Simulation summary

* CaHI, sheet: PBEsol mean electron effective mass 0.45 electron masses
* Ge5SiN8 (space group F-43m, no. 216), ε_biax = +1% in the (111) plane: PBE mean electron effective mass 0.39 electron masses
* Ca3VSe4 (space group Pm-3m, no. 221): PBEsol mean electron effective mass 0.89 electron masses
* AlNO4 (space group P3_121, no. 152), +4.5% shear, axes [0001] and [1-100]: GLLB-SC mean electron effective mass 0.66 electron masses
* Tl2ClBr (space group P4/mmm, no. 123): WC (remark: doubtful) mean electron effective mass 0.22 electron masses
* Ag2H6SeSO10 (space group P1), on the lattice of Na2H6SeSO10: rev-vdW-DF2 mean electron effective mass 0.59 electron masses
* Ca3Ti2SnO9 (space group Amm2, no. 38): LAK mean electron effective mass 1.07 electron masses
* KHgAs3O6 (space group R3, no. 146): LDA (remark: doubtful) mean electron effective mass 0.73 electron masses
* TiWO5 (space group I4mm): PBEsol (remark: doubtful) mean electron effective mass 0.37 electron masses
* In2AlP3 (space group P3m1), +1.6% uniaxial strain along [0001], other dimensions held: GLLB-SC mean electron effective mass 0.12 electron masses
* Tl6PSbO6 (space group Cm, no. 8): PBE mean electron effective mass 1.03 electron masses
* Bi2Al4O9 (space group Pbam), +2% biaxial strain in the (001) plane, other dimensions held: PBE mean electron effective mass 0.59 electron masses
* Ca2HfZrO6 (space group Fm-3m), at 3 GPa: LAK mean electron effective mass 0.54 electron masses
* Ga5Al3Se8 (space group P3m1, no. 156), ε_biax = +1% in the (0001) plane: r2SCAN+rVV10 mean electron effective mass 0.54 electron masses
* CsCu2Cl3 (space group Cmcm, no. 63), ε_biax = +1.5% in the (001) plane: r²SCAN mean electron effective mass 0.43 electron masses
* BaSrHf2O6 (space group P4/mmm, no. 123): PBE mean electron effective mass 0.46 electron masses
* Mg2ZrTiO6 (space group Amm2, no. 38): RPBE mean electron effective mass 0.53 electron masses
* SnSiC2 (space group P3m1, no. 156): PBEsol mean electron effective mass 0.33 electron masses
* HfGe2SiO8 (space group P3m1, no. 156): AM05 mean electron effective mass 0.50 electron masses
* Ag2LiScCl6 (space group Fm-3m, no. 225), at 3 GPa: AM05 mean electron effective mass 0.33 electron masses
* ZrTi2O6 (space group C2), +0.75% biaxial strain in the (100) plane: PBEsol mean electron effective mass 1.18 electron masses
* BiSBr, sheet, +0.75% biaxial strain in its plane: PBE mean electron effective mass 0.14 electron masses
* LiPb2O6I (space group Fm-3m, no. 225): AM05 mean electron effective mass 0.82 electron masses
* WMo3S8 (space group P-6m2, no. 187): PBE+D3(BJ) mean electron effective mass 0.59 electron masses